Simulation summary

1. NbNi4Al (F-43m): DFT (PBEsol) Poisson's ratio from the Hill-averaged bulk and shear moduli 0.316, longitudinal sound velocity v$_l$ (polycrystalline) 6.441 km/s, v$_t$ (polycrystal) 3.344 km/s, Θ$_D$ (elastic) 485.7 K
2. Sc$_3$TeS$_2$ (P$\bar{3}$m1, no. 164), -2.25% biaxial strain in the (0001) plane: r2SCAN+D3(BJ) perpendicular strain ε$_⊥$ along the (0001) normal 1.616 %
3. Ta$_4$Nb$_7$ (P$\bar{1}$, no. 2), at 3 GPa: DFT (r2SCAN) average DOS within approximately ±0.4 eV of the Fermi level 1.339 states/eV per atom
4. La$_3$Pt$_2$Ge$_2$ (Immm, no. 71): HSE03+SOC mean atomic volume 25.4 Å³ per atom
5. Rb$_2$NbI$_6$ (Fm$\bar{3}$m, no. 225): DFT (r2SCAN) mean atomic volume 42.2 Å³ per atom
6. BaLaBiZrO$_6$ (R3, no. 146): SevenNet-0 (machine-learned potential) elastic modulus C$_{44}$ 23.77 GPa, Poisson's ratio from the Hill-averaged bulk and shear moduli 0.334, longitudinal sound velocity v$_l$ (polycrystalline) 4.114 km/s, v$_t$ (polycrystal) 2.054 km/s, Θ$_D$ (elastic) 265.1 K
7. β-magnesium diphosphate (C2/m, no. 12): LC-ωPBE theoretical band-gap energy 13.35 eV
8. MgCu$_2$F$_8$ (I422, no. 97): DFT (PBEsol) (remark: doubtful) electron effective mass 2.27 m₀
9. NaAlS$_2$ (R3m, no. 160): DFT (r2SCAN) mean atomic volume 19.5 Å³ per atom
10. Ag$_3$Ge (P6$_3$/mmc, no. 194): PET-OMat-S (machine-learned potential) elastic modulus C$_{44}$ 4.72 GPa, Poisson's ratio from the Hill-averaged bulk and shear moduli 0.447, longitudinal sound velocity v$_l$ (polycrystalline) 3.093 km/s, v$_t$ (polycrystal) 0.958 km/s, Θ$_D$ (elastic) 124.0 K
11. Sr₂ZrIrO₆ (C2/m), 4 GPa: DFT (r2SCAN) lattice parameter along the a axis 9.774 Å, cell length b 5.630 Å, unit cell dimension c 5.709 Å, density ρ 7.207 g/cc, average nearest-neighbor distance 2.100 Å, minimum distance from O to its nearest neighbors 1.979 Å
12. MoCo5Pt6 (Immm): MS-B86bl theoretical band-gap energy 0.00 eV